First-principles data

Calculations on SiHCl₂ on Si-terminated tetragonal WSi₂(112) with 14.5 preadsorbed Si atoms/nm² (A = 1.24 nm²) with rev-vdW-DF2 (remark: an adsorbed state may be short-lived; the search may have missed a lower arrangement of the layer) yield a shortest bond from adsorbate Si to surface Si of 2.35 Å, a Cl-Si bond length within the adsorbate of 2.08 Å and a Si-H bond length within the adsorbate of 1.49 Å.